Simulation summary

[r²SCAN] La2MoO5 (Pnma): magnetic moment per atom = 0.0 μB per atom
[r²SCAN] Th4NiC2N2 (I4/mmm): volume = 17 Å^3/atom
[r2SCAN+rVV10] MgBeTe2 (P3): volume = 28 Å^3/atom
[G0W0 from r2SCAN, before the exciton] NaAl(CO3)2 (R-3): calculated G0W0 band gap without excitonic effects = 8.91 eV
[r2SCAN+rVV10] Ti2VTeSe4 (P-1): density ρ = 5.71 g/cm^3, decomposition energy ΔEd (compound minus competing phases) = 49 meV/atom, cohesive energy per atom = 4.64 eV per atom, DOS at EF = 0.07 per eV per atom
[r²SCAN] CuIn2WO4 (P-1): volume = 14 Å^3/atom
[r²SCAN] MnFeSi5 (Pm): formation energy per atom = -0.2 eV per atom
[r²SCAN] K2CuMn2HS4 (C2/m): formation energy per atom = -1.0 eV per atom
[r2SCAN+rVV10] ScAlP2 (Pnma): magnetic moment per atom = 0.0 μB per atom
[r2SCAN+rVV10] InNbTe3 (Amm2): density ρ = 6.94 g/cm^3, decomposition energy ΔEd (compound minus competing phases) = 35 meV/atom, cohesive energy per atom = 3.85 eV per atom, DOS at EF = 0.49 per eV per atom
[r2SCAN+U] FeAlRh2O6 (P-6m2): shear modulus = 102 GPa, tensile modulus = 267 GPa
[r²SCAN] (102) orthorhombic dicalcium silicide surface: surface energy γ = 0.8 J/m²